Simulation summary

Compound; Space group; Case; Method; Remark; Result
scheelite-type scandium vanadate; -; -; r2SCAN meta-GGA; -; "lattice parameter along the a axis 4.851 angstrom; unit cell dimension c 10.62 angstrom"
ZnRh4Ge2; P4/mmm; neutral interstitial N atom, 28-atom cell; r2SCAN+D3(BJ)-ATM; -; density of states N(E) averaged over approximately EF ± 0.4 eV 0.286 states/eV per atom
Bi2GaBa7O2; I4/mmm; -; r2SCAN meta-GGA; -; density of states N(E) averaged over approximately EF ± 0.4 eV 0.458 states/eV per atom
Al3Cu; R-3m; (11-20) surface plane, 4.2 Å film; HSE06 hybrid DFT; -; WF 4.37 eV
Sn3WS5Se3; Cm; neutral interstitial W, 24-atom cell; HSE06 hybrid DFT; -; density of states N(E) averaged over approximately EF ± 0.4 eV 0.245 states/eV per atom
InIr2Nb2; P4/mbm; -; r2SCAN meta-GGA; -; "lattice parameter along the a axis 7.707 angstrom; unit cell dimension c 2.940 angstrom; ρ 13.03 g/cc; ⟨dNN⟩ 2.744 angstrom; separation of the closest pair of atoms 2.695 angstrom"
In2NiY; Cmcm; (001) surface plane, 10.9 Å film; HSE06 hybrid DFT; -; calculated VBM–CBM gap 0.00 eV
wurtzite cadmium selenide; -; Re dopant on a Cd site, 1 in 18; PET-OMAD-S (machine-learned potential); -; substitutional energy 4.75 eV
RuLuNaH6; F-43m; neutral Lu monovacancy, 36-atom cell, from the pure elements; BLYP; doubtful: it includes the strain energy of another functional's geometry; E_form 7.91 eV
HfTiCu; P4/mmm; -; DFT (PBEsol); -; lowest zone-centre optic mode frequency (negative when imaginary) 72.24 cm^-1
Zn2BeTe3; P3m1; (11-20) surface plane, 4.2 Å film; DFT (PBEsol); -; conduction band minimum below the vacuum level 3.00 eV
NiPtFe2; R-3m; (10-10) surface plane, 6.0 Å film; r2SCAN meta-GGA; -; WF 4.74 eV